## SiH3SiH2SiH2 adsorbed on the Co/Si-terminated (100) surface of CoSi at an acetylacetonate precoverage of 2.6 nm⁻², 1.56 nm² cell, acac: acetylacetonate
r²SCAN+rVV10//rev-vdW-DF2 results
remark: the same calculation in rev-vdW-DF2 missed its lab check on clean surfaces; an adsorbate has partly split; an adsorbed state may be short-lived; the clean surface was searched harder than the layer; the slab's lower magnetic state isn't used; the clean surface's cell may differ in width
change in adsorption energy relative to the clean surface (positive = weaker binding): 2.43 eV

## (0001)-oriented beta-Si3N4 with surface concentrations of 6.0 NH2/nm2 and 6.0 NH/nm2, reaction B-N-H* + AlCl3 → B-N-AlCl2* + HCl (next cycle's ligand exchange; following N-H* + BCl3 → N-BCl2* + HCl and then N-BCl2* + NH3 → N-BCl(NH2)* + HCl and then N-BCl(NH2)* + NH3 → N-B(NH2)2* + HCl; the grafted B is bonded to one NH of the surface), cell area 1.50 nm²
transition-state theory on rev-vdW-DF2//r²SCAN+rVV10 results
remark: r2SCAN+rVV10 missed its lab check on barriers; the products lie above the transition state
log10 of the rate constant (s⁻¹) for reaction from the adsorbed state at 100 °C: 4.6
log10 of the rate constant (s⁻¹) for reaction from the adsorbed state at 200 °C: 6.4
log10 of the rate constant (s⁻¹) for reaction from the adsorbed state at 300 °C: 7.5
log10 of the rate constant (s⁻¹) for reaction from the adsorbed state at 400 °C: 8.3

## SiGe (F-43m) with Mn on 1.56% of the Si sites (3.7×10²⁰ cm⁻³), ordered alloy, periodic array of neutral dopants, at the undoped r2SCAN lattice, no spin-orbit coupling
TASK on r²SCAN geometries results
remark: not checked against measurements; its carriers are neither clearly free nor bound; the valence band edge is ill-defined
theoretical average position of the spin-majority impurity-derived gap band with respect to the valence band top: 0.26 eV
theoretical E_bottom(in-gap impurity band, majority spin) − EV: 0.05 eV
theoretical majority-spin in-gap impurity band maximum above the valence band edge: 0.46 eV
filling fraction of the dopant-induced majority-spin band in the gap: 4 %
Mn character of the majority-spin in-gap impurity band: 17 %
percentage of the dopant-induced majority-spin band in the gap residing on the atoms next to manganese: 29 %

## Me-amd transfer from adsorbed Al(N(CH3)2)2(Me-amd) to the Al/Ru-terminated RuAl(110) surface (leaving adsorbed Al(N(CH3)2)2), Me-amd: N,N'-dimethylacetamidinate
optB88-vdW//rev-vdW-DF2 results
remark: this method puts whole depositions too far uphill
reaction energy for separately adsorbed reactants and products: -0.12 eV

## amorphous Ta3N5 network, reaction Ta-N + NH3 → Ta-NH2 + H-N of one molecule with one Ta-N bond, for a single typical 2.04 Å bond, target Ta 6-fold coordinated by N, leaving N 4-fold by Ta at 99°, 112° and 127° to the bond
r²SCAN on r²SCAN+rVV10 geometries results
remark: barely checked against measurements; a learned potential made the glass; other bonds change too; probably about 0.2 eV too low, to judge by coupled cluster on molecules; the search is unsure in glasses with a metal; includes the molecule's move from another atom, where it may react more easily; the attacked bond doesn't fully break
reaction barrier measured from the molecule's most stable state beside the bond: 3.41 eV

## monoclinic HfO2, Nb substituting for Hf paired with Si substituting for Hf, charge +1, atom: O with 1 Si at 1.70 Å and 3 Hf at 2.38 to 2.79 Å, 1.7 Å from the defect
r2SCAN results
ground-state partial charge on oxygen from Bader analysis: -1.51 e
Δq_Bader(O) relative to the pristine bulk: -0.16 e

## orthorhombic iridium silicide IrSi in Pnma, orthorhombic, Li diffusion by exchange with a vacancy, Si-site species + V_Si pair, cell setting b < a < c, chemical-potential range cut off by elemental precipitation or spontaneous vacancies, stability against other compounds not imposed
PBEsol on r²SCAN geometries results
remark: the same calculation in r2SCAN missed its lab check; diffusion in real samples may be far faster
Ir-rich activation energy for diffusion via equilibrium vacancies: 2.89 eV
Si-rich activation energy for diffusion via equilibrium vacancies: 4.34 eV

## germanium-doped P6₃mc ZnO with 2.08% substitution on the zinc sublattice (8.8×10²⁰ dopant atoms/cm³), periodically repeated neutral impurity with 3m point symmetry, at the pure host's r2SCAN lattice constants, SOC not included
r2SCAN results
remark: the same calculation in HSE06 missed its lab check
theoretical electron-induced band gap change in the pristine host (jellium model, equal carrier density): -0.037 eV
optical band gap widening (undoped host, same electron concentration, jellium background): 1.621 eV
optical effective mass m*_opt of the dopant-free host with as many extra electrons and a uniform neutralizing background: 0.522 mₑ
unscreened Drude plasma energy with the dopants replaced by jellium at the same free-electron density: 2.16 eV

## reaction SiH3N(CH3)2* → N(CH3)2* + SiH3* on Si-terminated CoSi2(111) precovered with 4.0 (Cp) per nm², supercell area of 1.49 nm²
optB88-vdW//rev-vdW-DF2 results
remark: the same calculation in rev-vdW-DF2 missed its lab check on clean surfaces' barriers; the layer has a lower arrangement that the search missed; the barrier may be too high, as the path starts above the reactants' lowest state; the barrier may be too low, as DFT didn't follow the whole path
transition-state level on the energy profile, with the gas-phase reactant as zero: 1.87 eV

## orthorhombic P in Cmce, orthorhombic, A17 type, a < c < b, [001] tensile loading with all other stress components relaxed
r²SCAN+rVV10 results
bond length d of the most stretched P–P pair at a tensile strain of 0%: 2.249 Å
bond length d of the most stretched P–P pair at a tensile strain of 1%: 2.251 Å
bond length d of the most stretched P–P pair at a tensile strain of 2.5%: 2.253 Å
bond length d of the most stretched P–P pair at a tensile strain of 5%: 2.258 Å
bond length d of the most stretched P–P pair at a tensile strain of 7.5%: 2.263 Å
bond length d of the most stretched P–P pair at a tensile strain of 10%: 2.269 Å

## reaction Al(CH3CH(CH2)CH3)2F* → Al(CH3CH(CH2)CH3)F* + CH3CH(CH2)CH3* on Al-terminated D023-ZrAl3(110)
optB88-vdW//rev-vdW-DF2 results
remark: the same calculation in rev-vdW-DF2 missed its lab check
intrinsic activation energy of the surface step, from the adsorbed reactant: 0.02 eV
transition-state level on the energy profile, with the gas-phase reactant as zero: -1.80 eV

## the gas-phase abstraction Ti(CH3)2Cp2 + NH2 → Ti(CH2)(CH3)Cp2 + NH3
ωB97M-V//ωB97X-D3(BJ) results
Eckart tunneling correction factor for the highest transition state at 100 °C: 5.4
Eckart tunneling correction factor for the highest transition state at 200 °C: 2.9
Eckart tunneling correction factor for the highest transition state at 300 °C: 2.1
Eckart tunneling correction factor for the highest transition state at 400 °C: 1.7

## outward diffusion of F at the Si-terminated C49-TiSi2(021) surface, axes a < c < b, 1.2 F atoms/nm², from its most stable site up to 2.37 Å deep to that on the surface
r²SCAN+rVV10 on rescaled rev-vdW-DF2 geometries results
remark: not checked against measurements; the real surface would probably be partly covered by its own adatoms; a host atom moved far off its site; metastable, as a structure with a displaced host atom lies lower
overall energy barrier without zero-point correction: 0.32 eV

## H transfer from adsorbed CH3OH to the surface, leaving adsorbed CH3O, on Ir(111) already bearing 1.9 MeCp ligands per square nanometer, supercell area of 1.61 nm²
harmonic transition-state theory on r²SCAN+rVV10//rev-vdW-DF2 results
remark: the same calculation in rev-vdW-DF2 missed its lab check on clean surfaces' barriers; any barrier to entering the layer is left out
log10 of the reactive sticking probability at 300 °C, assuming no blocking by the layer: -2.4

## initially unpassivated ZrN(100) with fluorine adsorbed to an areal density of 1.2 atoms/nm², reaction HF(g) → F(surface) + 1/2 H2(g), 0.84 nm² supercell
RPBE//r²SCAN+rVV10 results
remark: not checked against measurements
mean energy change of the reaction on going from zero to this coverage: -2.04 eV

## first intermediate in the aqueous cleavage of the Si-O bond of Si(OH)F2-OSi(OH)3 (a cluster model of SiO2) by HF with HCl, 3 further explicit waters, etchant at 1 mol/L, its parts already together, associative path; at this point: adduct
ωB97M-V/SMD//B3LYP-D4 results
WBI of the Si–O bond to the leaving group: 0.66
IAO net charge q(Si) of the central atom: 2.02 e
leaving O atom charge (IAO): -1.02 e

## clean GaP (110), neutral N atom on P's site, 1.25 nm² supercell
r²SCAN+rVV10 results
remark: this method missed its lab check
ΔE_seg from layer 6 to the surface layer, negative when the atom prefers the surface layer: -0.25 eV
segregation energy from the sixth atomic layer to the second atomic layer, negative if favourable: -0.28 eV
segregation energy, 6th atomic layer → 3rd atomic layer (negative = favourable): 0.07 eV
layer-6-to-layer-4 segregation energy, negative values favour segregation: -0.03 eV

## cubic Y2O3, Si substituting for Y paired with the Y vacancy, charge -1, spin 1/2, on the Y site with 6 O at a mean 2.28 Å and the Y site with 6 O at a mean 2.28 Å, about C1 symmetry, nucleus: Y with 6 O at 2.19 to 2.53 Å, 2.19 Å from the atom with the most spin
r²SCAN on HSE06 geometries results
remark: this charge is never the stable one
Voronoi atomic spin population ρ: -0.014 electrons

## amorphous In2O3, O atom (neighbours In at 2.10 Å (which has 5 O), In at 2.15 Å (5 O), In at 2.17 Å (6 O), In at 2.18 Å (6 O)), defect-free, quenched sample 6, 1 eV broadening, energy scale calibrated to ZnO's measured peak
r²SCAN with a full core hole results
remark: not checked against measurements; a learned potential made the glass
X-ray absorption cross-section σ at O K-edge peak 1 of 4: 1.30 Mb
σ_peak (O K-edge, 2nd of 4 peaks): 0.61 Mb
σ_peak (O K-edge XAS, peak 3 of 4): 0.66 Mb
oxygen K-edge X-ray absorption cross section at peak 4 of 4: 0.39 Mb

## intermediate of the gas-phase ligand exchange Al(C2H5)2(CH3) + Al(CH3)3 → Al(C2H5)(CH3)2 + Al(C2H5)(CH3)2, on the singlet surface, new bonds made with the old ones still present
ωB97X-D3(BJ) results
Al–C distance for the longer bond formed in the reaction: 2.14 Å
Mayer bond order (MBO) of the longer Al–C bond made in the reaction: 0.53

## surface-hydroxylated anatase TiO2(001) (4.7 OH_t/nm²), N atom (in C12H30N3Ti; bonded to 2 C and Ti; one of 3 alike) of the adsorbed product of the step O-H* + Ti(NEt2)4 → O-Ti(NEt2)3* + HNEt2, surface concentration Γ = 0.78 nm⁻²
r²SCAN on r²SCAN+rVV10 geometries results
remark: the real surface's full reconstruction is left out; the product may have lower forms
initial-state Bader charge of N (no core hole): -1.22 e
net Bader charge of the core-ionized nitrogen atom, core-hole charge included: -1.18 e
core-hole-induced increase in the adsorbate's Bader electron count (overestimates CT): 0.13

## O diffusion into the Si-terminated (112) surface of tetragonal WSi2, initial state: most stable subsurface site down to 2.15 Å, final state: most stable site 2.15–4.3 Å deep, moving atom: the most weakly adsorbed of 4 O per cell (4.8 nm⁻²), others remain adsorbed
BEEF-vdW on rescaled rev-vdW-DF2 geometries results
remark: not checked against measurements; a lower route may have been missed
overall energy barrier without zero-point correction: 2.63 eV

## gallium nitride GaN, Sn substituting for Ga paired with the N vacancy, charge +1, spin 1/2, about C1 symmetry, nucleus: Ga with 4 N at 1.93 to 1.95 Å, 3.13 Å from the atom with the most spin
HSE06 results
CQ(⁶⁹Ga): -4.73 MHz
quadrupolar asymmetry parameter ηQ: 0.57
Voronoi atomic spin population ρ: 0.007 electrons
integrated s spin density inside the atomic PAW sphere: 0.003 electrons
local p-channel spin population (PAW-sphere projection): 0.003 electrons
atomic d spin population ρd (PAW sphere): 0.001 electrons

## one additional He atom incorporated in an amorphous WN matrix, in one cell, at the highest saddle of the easiest endless path, with nearby atoms N 1.97, N 2.00, N 2.01, N 2.10, W 2.16, W 2.44, W 2.51, W 2.72 Å away
r2SCAN results
remark: a learned potential made the glass; no mode is imaginary here, as the unstable one also moves the host
lowest of the three He vibrational frequencies with host atoms fixed: 554 cm⁻¹
rigid-host ν_vib(He) for the middle of the three modes: 619 cm⁻¹
vibrational frequency ν_max of He (highest of 3 modes, fixed host): 873 cm⁻¹